crystal & system & method & remark & result \\
\hline
carbon-doped Si$_3$Ge (P-4m2) containing 7.5×10²⁰ cm⁻³ of substitutional C_Si (2.08% of that sublattice) & ordered alloy, periodic array of neutral dopants, site beside 4 Si, at the undoped r2SCAN lattice, a competing form, moved to the site beside 2 Si and 2 Ge, site symmetry mm2 & r2SCAN meta-GGA & not checked against measurements & energy above the most stable configuration (-42m site symmetry) 0.270 eV; average bond length around C 2.063 angstrom; minimum nearest-neighbor bond length d$_{min}$ of C 2.001 angstrom; max. C NN distance 2.126 angstrom; deviation of the carbon position from the ideal site 0.04 angstrom \\
Si$_3$Ge (P-4m2) at a substitutional B doping level of 1.5×10²¹/cm³ (4.17% of Si positions) & ordered alloy, periodic array of neutral dopants, site beside 4 Si, at the undoped r2SCAN lattice, a competing form, moved to the site beside 2 Si and 2 Ge, site symmetry mm2 & r2SCAN meta-GGA & not checked against measurements & energy above the most stable configuration (-42m site symmetry) 0.120 eV; average bond length around B 2.125 angstrom; minimum nearest-neighbor bond length d$_{min}$ of B 2.094 angstrom; max. B NN distance 2.156 angstrom; deviation of the boron position from the ideal site 0.02 angstrom \\